* Ti3CO2 [Fddd], (010) surface: r²SCAN work function 2.50 eV
* tetragonal HgSn<sub>2</sub>Bi<sub>2</sub> [I4/mmm, no. 139]: r²SCAN+rVV10 spin polarisation of the current, negative for the minority spin 0.00 %, root-mean-square Fermi velocity 8.17 10⁵ m/s, lowest plasma frequency of any direction 3.21 eV, resistivity times mean free path 24.9 10⁻¹⁶ Ω m², resistivity times mean free path, along the best axis 21.6 10⁻¹⁶ Ω m², resistivity times mean free path, along the worst axis 35.6 10⁻¹⁶ Ω m²
* La2MgGeO6 [P21/c]: HSE net magnetic moment 0.00 μB/atom
* orthorhombic La<sub>4</sub>SiO<sub>2</sub> [Cmcm, no. 63]: r²SCAN formation energy -1.96 eV/atom